According to HSE06, a neutral Se-on-Te antisite defect (site 5 of 6) in Zn7MgSe2Te6 (P1) (periodic cell with 32 atoms) has a mean radial displacement of the defect's first coordination shell (positive outward) of -0.146 Å and a max. displacement of host atoms of 0.155 Å.

At the r2SCAN+D3(BJ) level, a neutral Te-site vacancy in ordered NbSe1.5Te0.5 (P-6m2) (periodic cell with 36 atoms) shows a mean radial displacement of the defect's first coordination shell (positive outward) of 0.581 Å and a max. displacement of host atoms of 1.848 Å.

According to PBEsol, a neutral Mn-on-Pd antisite (next to 10 Fe and 2 Mn) in Mn5Fe7Pd2Ni2 (Pm) (32-atom cell) (remark: doubtful) has a mean radial displacement of the defect's first coordination shell (positive outward) of -0.063 Å and a max. displacement of host atoms of 0.097 Å.

According to r2SCAN, a neutral I-on-Bi antisite defect in Bi2YbO4I (P4/mmm) (periodic cell with 32 atoms) has a mean radial displacement of the defect's first coordination shell (positive outward) of -0.212 Å and a max. displacement of host atoms of 0.215 Å.

According to r2SCAN, a neutral Sn vacancy in Ca2SnGeSe4 (P2/m) (32-atom cell) has a mean radial displacement of the defect's first coordination shell (positive outward) of 0.024 Å and a max. displacement of host atoms of 0.339 Å.

At the r2SCAN level, a neutral Co-site vacancy (site 1 of 2) in Co2Ru7Mo (Cm) (periodic cell with 30 atoms) shows a mean radial displacement of the defect's first coordination shell (positive outward) of 0.007 Å and a max. displacement of host atoms of 0.054 Å.

At the r2SCAN level, a neutral Pd-on-Sc antisite defect in Ga2CuPd4Sc (P4/mmm) (periodic cell with 32 atoms) shows a mean radial displacement of the defect's first coordination shell (positive outward) of 0.038 Å and a max. displacement of host atoms of 0.099 Å.

According to r2SCAN, a neutral Cu-site vacancy (site 4 of 5) in Bi3Sn3Cu5Au (P3m1) (periodic cell with 36 atoms) has a mean radial displacement of the defect's first coordination shell (positive outward) of -0.059 Å and a max. displacement of host atoms of 0.078 Å.

At the r2SCAN+D3(BJ) level, a neutral Se vacancy (site 4 of 6) in HfPt3S2Se6 (Cm) (24-atom cell) shows a mean radial displacement of the defect's first coordination shell (positive outward) of 0.015 Å and a max. displacement of host atoms of 0.048 Å.

At the r2SCAN level, a neutral Ga-site vacancy (site 2 of 7) in Ga7PAs6 (Cm) (periodic cell with 28 atoms) shows a mean radial displacement of the defect's first coordination shell (positive outward) of -0.128 Å and a max. displacement of host atoms of 0.222 Å.

At the r2SCAN level, a neutral Mo vacancy in Mo3N2 (C2/c) (30-atom cell) shows a mean radial displacement of the defect's first coordination shell (positive outward) of 0.062 Å and a max. displacement of host atoms of 0.100 Å.

According to r2SCAN, a neutral In-site vacancy (site 2 of 6) in In6NP2As3 (P1) (periodic cell with 24 atoms) has a mean radial displacement of the defect's first coordination shell (positive outward) of -0.198 Å and a max. displacement of host atoms of 0.405 Å.

At the r2SCAN level, a neutral Ca-on-Pt antisite defect (5-fold site) in Al4CuPt3Ca2 (P-4m2) (periodic cell with 30 atoms) shows a mean radial displacement of the defect's first coordination shell (positive outward) of 0.386 Å and a max. displacement of host atoms of 0.490 Å.

According to HSE06, a neutral Te-on-Se antisite defect in ordered CdSe0.4Te0.6 (Imm2) (periodic cell with 30 atoms) has a mean radial displacement of the defect's first coordination shell (positive outward) of 0.134 Å and a max. displacement of host atoms of 0.138 Å.

According to r2SCAN, a neutral Te-on-Pb antisite defect (site 2 of 4) in Pb7SeTe6 (I4/mmm) (periodic cell with 28 atoms) has a mean radial displacement of the defect's first coordination shell (positive outward) of 0.053 Å and a max. displacement of host atoms of 0.167 Å.

According to r2SCAN, a neutral Mg-on-Ge antisite (8-fold site) in BaMg4Ge3 (P4/mmm) (32-atom cell) has a mean radial displacement of the defect's first coordination shell (positive outward) of 0.061 Å and a max. displacement of host atoms of 0.092 Å.

At the r2SCAN level, a neutral Sb-on-Pd antisite defect (12-fold site) in SnPd6Sb2 (P-62m) (periodic cell with 27 atoms) shows a mean radial displacement of the defect's first coordination shell (positive outward) of 0.081 Å and a max. displacement of host atoms of 0.346 Å.

At the r2SCAN level, a neutral S-on-Se antisite defect in PtCs2SSe (Imm2) (periodic cell with 35 atoms) shows a mean radial displacement of the defect's first coordination shell (positive outward) of -0.049 Å and a max. displacement of host atoms of 0.052 Å.

At the r2SCAN level, a neutral Ba vacancy in BaInP (P4/nmm) (24-atom cell) shows a mean radial displacement of the defect's first coordination shell (positive outward) of 0.087 Å and a max. displacement of host atoms of 0.394 Å.

At the r2SCAN level, a neutral Te-on-Bi antisite in Sr2Bi2O2Te3 (C2/m) (27-atom cell) shows a mean radial displacement of the defect's first coordination shell (positive outward) of -0.126 Å and a max. displacement of host atoms of 0.126 Å.

According to r2SCAN, a neutral Y-site vacancy (next to 5 Se and 1 Si) in Y5SiSe4 (I4/m) (periodic cell with 30 atoms) has a mean radial displacement of the defect's first coordination shell (positive outward) of 0.014 Å and a max. displacement of host atoms of 0.056 Å.

According to r2SCAN, a neutral Ni vacancy (site 1 of 4) in NbPt3Ni8 (P3m1) (36-atom cell) has a mean radial displacement of the defect's first coordination shell (positive outward) of -0.118 Å and a max. displacement of host atoms of 0.146 Å.

According to r2SCAN, a neutral Sc-site vacancy (next to 12 Al, 1 La and 3 Sc) in Al8Sc3La (P3m1) (periodic cell with 36 atoms) has a mean radial displacement of the defect's first coordination shell (positive outward) of 0.004 Å and a max. displacement of host atoms of 0.198 Å.

At the r2SCAN level, a neutral Pd-on-Fe antisite in WFePd6 (P4/mmm) (32-atom cell) shows a mean radial displacement of the defect's first coordination shell (positive outward) of 0.046 Å and a max. displacement of host atoms of 0.077 Å.

At the PBEsol level, a neutral Co-on-Se antisite (next to 1 Co and 3 Cr) in InCr4CoSe8 (F-43m) (28-atom cell) (remark: doubtful) shows a mean radial displacement of the defect's first coordination shell (positive outward) of -0.083 Å and a max. displacement of host atoms of 0.141 Å.

At the r2SCAN level, a neutral Cu-site vacancy (6-fold site) in ZnCu2O4 (R3m) (periodic cell with 28 atoms) shows a mean radial displacement of the defect's first coordination shell (positive outward) of 0.152 Å and a max. displacement of host atoms of 0.261 Å.

At the r2SCAN level, a neutral Se-on-Cu antisite in CuIn2S2Se2 (C2) (35-atom cell) shows a mean radial displacement of the defect's first coordination shell (positive outward) of 0.176 Å and a max. displacement of host atoms of 0.242 Å.

According to r2SCAN, a neutral Mg vacancy (site 2 of 3) in Sr2Mg4SnGe3 (P-4m2) (30-atom cell) has a mean radial displacement of the defect's first coordination shell (positive outward) of 0.022 Å and a max. displacement of host atoms of 0.176 Å.

At the r2SCAN level, a neutral N-site vacancy (next to 3 Ta and 3 W) in WTa2N3 (P-6m2) (periodic cell with 24 atoms) shows a mean radial displacement of the defect's first coordination shell (positive outward) of -0.017 Å and a max. displacement of host atoms of 0.053 Å.

At the r2SCAN level, a neutral Ir-on-Y antisite defect in Ir4YSr (F-43m) (periodic cell with 24 atoms) shows a mean radial displacement of the defect's first coordination shell (positive outward) of -0.084 Å and a max. displacement of host atoms of 0.155 Å.

According to r2SCAN, a neutral Zr vacancy in ZrAuInSn (Pmmm) (32-atom cell) has a mean radial displacement of the defect's first coordination shell (positive outward) of -0.079 Å and a max. displacement of host atoms of 0.178 Å.

According to r2SCAN, a neutral Pd-site vacancy (site 2 of 4) in In3Pd7 (C2/m) (periodic cell with 30 atoms) has a mean radial displacement of the defect's first coordination shell (positive outward) of -0.039 Å and a max. displacement of host atoms of 0.179 Å.